Simulation summary

hexagonal ordered Hf0.75Zr0.25N in P63/mmc, hexagonal | DFT-r2SCAN | electric field gradient (EFG) Vzz at zirconium nuclei: 1.65 ×10²¹ V/m² | ηQ(Zr): 0.00 | magnitude of e²qQ/h at the Zr site: 7.03 MHz | highest Zr NQR frequency: 2.11 MHz
monoclinic K2Ba3Cu2Sb2S10 in C2/m, monoclinic | r²SCAN+rVV10 | electric field gradient (EFG) Vzz at potassium nuclei: 1.16 ×10²¹ V/m² | ηQ(K): 0.84 | magnitude of e²qQ/h at the K site: 1.69 MHz | highest K NQR frequency: 0.938 MHz | electric field gradient (EFG) Vzz at copper nuclei: -2.45 ×10²¹ V/m² | ηQ(Cu): 0.72
C13H9BCl3N in P-1 | r²SCAN+rVV10 | electric field gradient (EFG) Vzz at boron nuclei: -0.34 ×10²¹ V/m² | ηQ(B): 0.26 | magnitude of e²qQ/h at the B site: 0.333 MHz | highest B NQR frequency: 0.169 MHz | electric field gradient (EFG) Vzz at nitrogen nuclei: -4.15 ×10²¹ V/m² | ηQ(N): 0.78
tetragonal WCr3 in P4/mmm, tetragonal | DFT-r2SCAN | electric field gradient (EFG) Vzz at tungsten nuclei: -9.09 ×10²¹ V/m² | ηQ(W): 0.00
triclinic MgPd7Au4 in P-1, triclinic | DFT-r2SCAN | electric field gradient (EFG) Vzz at magnesium nuclei: 0.25 ×10²¹ V/m² | ηQ(Mg): 0.59 | magnitude of e²qQ/h at the Mg site: 1.20 MHz | highest Mg NQR frequency: 0.341 MHz
rhombohedral Sr4N2AtBr in R-3m, rhombohedral | r²SCAN+rVV10 | electric field gradient (EFG) Vzz at nitrogen nuclei: 1.04 ×10²¹ V/m² | ηQ(N): 0.00 | magnitude of e²qQ/h at the N site: 0.512 MHz | highest N NQR frequency: 0.384 MHz | electric field gradient (EFG) Vzz at astatine nuclei: 49.6 ×10²¹ V/m² | ηQ(At): 0.00
monoclinic Na2TlIn3I6 in C2/m, monoclinic | r²SCAN+rVV10 | electric field gradient (EFG) Vzz at sodium nuclei: -0.24 ×10²¹ V/m² | ηQ(Na): 0.30 | magnitude of e²qQ/h at the Na site: 0.615 MHz | highest Na NQR frequency: 0.312 MHz | electric field gradient (EFG) Vzz at thallium nuclei: 6.19 ×10²¹ V/m² | ηQ(Tl): 0.36
cubic Rb2MnPdBr6 in Fm-3m, cubic | r²SCAN+U+rVV10 | electric field gradient (EFG) Vzz at rubidium nuclei: 0.00 ×10²¹ V/m² | electric field gradient (EFG) Vzz at manganese nuclei: 0.00 ×10²¹ V/m² | electric field gradient (EFG) Vzz at palladium nuclei: 0.00 ×10²¹ V/m² | electric field gradient (EFG) Vzz at bromine nuclei: 33.4 ×10²¹ V/m² | ηQ(Br): 0.00 | magnitude of e²qQ/h at the Br site: 249 MHz
PtO2 in R-3m | r²SCAN+rVV10 | electric field gradient (EFG) Vzz at oxygen nuclei: -8.08 ×10²¹ V/m² | ηQ(O): 0.00 | magnitude of e²qQ/h at the O site: 5.00 MHz | highest O NQR frequency: 1.50 MHz
orthorhombic lithium thiocyanate in Pnma, orthorhombic | DFT-r2SCAN | electric field gradient (EFG) Vzz at nitrogen nuclei: -3.48 ×10²¹ V/m² | ηQ(N): 0.07 | magnitude of e²qQ/h at the N site: 1.72 MHz | highest N NQR frequency: 1.32 MHz | electric field gradient (EFG) Vzz at sulfur nuclei: 21.3 ×10²¹ V/m² | ηQ(S): 0.06
tetragonal La7Bi3N2 in I4/mmm, tetragonal | r²SCAN+rVV10 | electric field gradient (EFG) Vzz at nitrogen nuclei: 0.23 ×10²¹ V/m² | ηQ(N): 0.00 | magnitude of e²qQ/h at the N site: 0.112 MHz | highest N NQR frequency: 0.084 MHz
hexagonal LaCdTl in P63/mmc, hexagonal | DFT-r2SCAN | electric field gradient (EFG) Vzz at thallium nuclei: 10.4 ×10²¹ V/m² | ηQ(Tl): 0.00
triclinic C14H18Br2N2S2 in P-1, triclinic | r²SCAN+rVV10 | electric field gradient (EFG) Vzz at nitrogen nuclei: -7.72 ×10²¹ V/m² | ηQ(N): 0.01 | magnitude of e²qQ/h at the N site: 3.82 MHz | highest N NQR frequency: 2.87 MHz | electric field gradient (EFG) Vzz at sulfur nuclei: 16.3 ×10²¹ V/m² | ηQ(S): 0.61
usovite (Ba2CaMgAl2F14) | DFT-r2SCAN | electric field gradient (EFG) Vzz at aluminum nuclei: -0.85 ×10²¹ V/m² | ηQ(Al): 0.42 | magnitude of e²qQ/h at the Al site: 3.01 MHz | highest Al NQR frequency: 0.875 MHz
monoclinic MgAu6Ge2 in C2/m, monoclinic | DFT-r2SCAN | electric field gradient (EFG) Vzz at magnesium nuclei: 1.84 ×10²¹ V/m² | ηQ(Mg): 0.13 | magnitude of e²qQ/h at the Mg site: 8.84 MHz | highest Mg NQR frequency: 2.64 MHz | electric field gradient (EFG) Vzz at germanium nuclei: -5.67 ×10²¹ V/m² | ηQ(Ge): 0.11
tetragonal BaCu2Sb3 in I4/mmm, tetragonal | r²SCAN+rVV10 | electric field gradient (EFG) Vzz at barium nuclei: 1.70 ×10²¹ V/m² | ηQ(Ba): 0.00 | magnitude of e²qQ/h at the Ba site: 9.70 MHz | highest Ba NQR frequency: 4.85 MHz